Simulation summary

When the product complex (PC) for AlF3 + HBr → AlBrF2 + HF (protolysis, gas phase) (calculated as a singlet) is calculated with PBE0-D3(BJ)//ωB97X-D3(BJ) (remark: not checked against measurements), the enthalpy minus the summed enthalpies of the isolated reactants, all at 298 K is -40.4 kJ/mol.

When the reaction Hf(NMe2)4 → Hf(NMe2)3* + NMe2* (dissociative adsorption) on Mo(110) with an ordered (2×1) O adlayer in triply coordinated sites at θ = 1/2 (slab model with a 1.12 nm² lateral cell) is calculated with RPBE//r2SCAN+rVV10 (remark: not checked against measurements), the energy change on going from the separated reactants to the product is 0.56 eV and the energy change from the separated reactants to the product, at the best site located is 0.03 eV.

When a surface Ge atom (bonded to 3 Ge, and to Al of the adsorbate; 0.2 Å below the adsorbate-free surface's top heavy atom) beside the adsorbed product of the step AlMe2(OiPr) → AlMe(OiPr)* + Me* on clean Ge(100)-p(2×2) with buckled dimers (θ = 0.78 nm⁻²) is calculated with r2SCAN ΔSCF on r2SCAN+rVV10 geometries (remark: its lab check passed, but had no case like this; a 3p hole stands in for the 3d one; the product may have lower forms), the binding energy Eb of the germanium 3d5/2 level with respect to the vacuum level of the surface without adsorbates (calibrated to one measured line) is 33.67 eV, the ΔEB(Ge 3d5/2) relative to the substrate line is -0.13 eV, the Ge 3d5/2 CLS in the initial-state approximation, relative to the substrate peak is -0.14 eV and the ΔBE_final(Ge 3d5/2) vs. substrate peak is 0.01 eV.

When Au on Ga's site in zinc-blende GaP (space group F-43m) (charge -1, spin 1/2, about Cs symmetry, nucleus: Ga with 4 P at 2.32 to 2.37 Å, 5.95 Å from the atom with the most spin) is calculated with DD-PBE0 on HSE06 geometries (remark: the isotropic part lacks core polarization), the gallium-69 contact hyperfine constant is 34.0 MHz and the axial hyperfine coupling constant b of ⁶⁹Ga (with A∥ = a + 2b) is 3.96 MHz.

When solid Fe(C20H28) (C20H28 has SMILES CC(C)(C)C([c-]1cccc1)C([c-]1cccc1)C(C)(C)C) (molecular crystal, orthorhombic, Pbca, Z = 8) is calculated with r2SCAN-D4//rev-vdW-DF2 (remark: the same calculation in rev-vdW-DF2 missed its lab check on differences between like compounds), the electronic sublimation energy (no vibrational corrections) is 109.2 kJ/mol, the enthalpy of sublimation at 298 K, estimated as the static sublimation energy minus 2RT is 104.3 kJ/mol and the ΔE_disp (D4 part of the static sublimation energy) is 75.0 kJ/mol.

When an O atom (bonded to 2 Ta at 1.87 to 1.92 Å with an angle of 157°; 3.4 Å from the defect's centre; 5.2 Å into the amorphous Ta2O5 from the electrode's outer plane) at N on O's site (2.0 Å into the amorphous Ta2O5 from the electrode's outer plane) in a stack of metal-insulator-metal stack (amorphous Ta2O5, TiN(001) electrodes, O excess of 5.2 atoms/nm²) is calculated with r2SCAN ΔSCF (remark: atoms' shifts narrowly missed their lab check; one small model of the interface; the shift's zero is unsure by a few tenths of an eV), the O 1s XPS chemical shift from the mean binding energy 3–5.5 Å from the metal electrode in defect-free amorphous Ta2O5 is -0.16 eV.

We ran optB88-vdW//rev-vdW-DF2 on the SiH3SiH2SiH2–H bond-breaking step Si3H8* → SiH3SiH2SiH2* + H* on Si-terminated t-MoSi2(112) with 2.4 (CH3)3CN nm⁻² preadsorbed (slab area 1.65 × 10⁻¹⁴ cm² per cell) (remark: not checked against measurements) and found that its reaction energy with each species adsorbed separately is -0.76 eV.

When Co_i in ordered ZnSe0.25S0.75 (space group P-43m) (ordered alloy, under the most favorable growth conditions for the defect, Δμ_Co = 0 eV relative to the elemental phase) is calculated with r2SCAN with HSE06 band edges (remark: a lower state may be missing; not checked against measurements), the E_f(q = +2, EF = E_VBM) is -0.33 eV, the E_f(q = +1, EF = E_VBM) is 0.29 eV, the E_f(q = 0, EF = E_VBM) is 3.01 eV, the E_f(q = -1, EF = E_VBM) is 6.11 eV, the E_f(q = -2, EF = E_VBM) is 9.59 eV and the defect formation energy E^f for a mid-gap Fermi level is 1.81 eV.

When a surface O atom (bonded to 3 Zn; 2.7 Å below the adsorbate-free surface's top heavy atom) beside intact adsorbed acetylacetone (enol) on fluorinated wurtzite ZnO(10-10) with 11.9 F per nm² (θ = 0.75 nm⁻²) is calculated with r2SCAN+rVV10 (remark: the surface is metastable, as it has a lower form; at best metastable, as a reacted form is lower; a bond of the surface opens), the shortest O-Zn bond distance is 1.87 Å and the maximum bond distance r_max(O–Zn) is 1.91 Å.

When a Zn atom (bonded to 4 O; 2.99 Å from the defect) at interstitial H (charge -1; as a hydroxyl; nearest metals Zn at 2.6 Å, In at 2.8 Å, Ga at 2.8 Å, In at 2.8 Å and Zn at 2.9 Å) in amorphous multicomponent oxide with In, Ga and Zn cations in a mole ratio of 3:1:2 is calculated with LAK on r2SCAN geometries (remark: such values missed their lab check; a learned potential made the glass; it may ionize in a larger cell; metals trap two of the electrons, and in HSE06 such forms are almost never as stable as charge +1), the ⁶⁷Zn NQCC (C_Q) is 34.9 MHz.

When a bilayer of GaSe-type Ga2SeTe (Te-Ga-Ga-Se from the bottom) on ZrSe2 in AbC BccB stacking (site letters run upward, cations lowercase and anions uppercase, layers constrained to equal in-plane lattice constants) is calculated with r2SCAN+rVV10 (remark: not checked against measurements; rough, as the gap is nearly or fully closed), the energy relative to AbC AbbA stacking is 13.23 meV per unit cell, the distance from the top atomic plane of the lower layer to the bottom atomic plane of the upper layer is 3.408 Å, the electrostatic potential step Δφ across the slab (vacuum above minus below) is -268.7 mV, the wavenumber of the rigid-layer shear mode is 11.0 1/cm, the rigid-layer LBM frequency is 26.4 1/cm and the interlayer charge transfer (electrons moved from the lower to the upper layer) is -2.19 ×10¹² cm⁻².

We ran PBEsol molecular dynamics on one impact of a neutral 8 eV He atom on bare W(100) (incident along the normal, on a line that passes 1.87 Å from W at the top and 0.60 Å from W 1.5 Å below the top, slab at 0 K) (remark: not checked against measurements; the slab relaxed to another structure in this functional; one trajectory, not a mean) and found that its kinetic energy Ek of He after scattering from the surface is 6.85 eV and its energy ratio E1/E0 of the scattered He projectile is 85.7 %.

We ran PBEsol on HSE06 geometries on Cd on Al's site in α-Al2O3 (space group R-3c) (charge 0, spin 1/2, about C1 symmetry, nucleus: O with 3 Al at 1.81 to 1.93 Å and 1 Cd at 2.06 Å, 2.99 Å from the atom with the most spin) and found that its ¹⁷O isotropic hyperfine coupling constant is -2.67 MHz, its A_dip(¹⁷O) (A∥ = A_iso + 2A_dip) is -10.2 MHz, its oxygen-17 quadrupole coupling constant (QCC) is 1.99 MHz and its net spin within the atom's Voronoi cell is 0.060 electrons.

When aqueous Ga-O scission with HF2⁻ as the etching species (GaCl2(H2O)-OGa(OH)2(H2O) cluster for Ga2O3) (1 M etchant, 3 more waters treated explicitly, bond from the metal to the incoming group forms first) is calculated with ωB97M-V/C-PCM//B3LYP-D4 (remark: this method missed its lab check; includes the metal's uptake of water; the metal may hold too few waters; forms with a further bridge, which can be much lower, were left out), the Gibbs free energy of the reactant complex relative to the separated reactants at 25 °C is -10.4 kJ/mol, the ΔG‡(TS1) vs. separated reactants (Ga–F formation, 25 °C) is -6.7 kJ/mol, the relative free energy ΔG of IM1 at 25 °C (bond still intact, new ligand other than water at the metal centre, separated reactants taken as zero) is -50.7 kJ/mol, the ΔG(TS2, Ga–F formation + H transfer) vs. separated reactants at 25 °C is -23.8 kJ/mol, the Gibbs free energy of the second intermediate (bond intact, new non-water ligand on the metal) relative to the separated reactants at 25 °C is -63.1 kJ/mol and the Gibbs free energy of TS3 (Ga-O bond cleavage) relative to the separated reactants at 25 °C is -29.3 kJ/mol.

When vacancy-mediated migration of silver in trimolybdenum silicide (Mo3Si) (space group Pm-3n) (substituting for Mo, as a complex with a vacant Mo site) is calculated with r²SCAN, the net Bader charge of the Ag atom in the transition state is -0.40 e, the m_Ag at the TS is 0 Bohr magnetons, the defect relaxation volume in the saddle-point configuration is 0.5 Å³, the minimum Ag-Si distance at the transition state is 2.55 Å and the minimum Ag-Mo distance at the transition state is 2.61 Å.

We ran r²SCAN on the (F_i–Se_Si) defect complex in silicon (Si) (lowest formation energy configuration for each q) and found that its algebraically smallest eigenvalue of Pij, the elastic dipole tensor, in the +1 charge state with EF at the valence-band edge (positive if the crystal expands) is 4.2 eV, its middle eigenvalue of the elastic dipole tensor, charge state +1, EF at the valence band maximum (positive for lattice expansion) is 4.9 eV and its largest principal value of the elastic dipole tensor in charge state +1 with the Fermi level at the VBM (positive for lattice expansion) is 21.6 eV.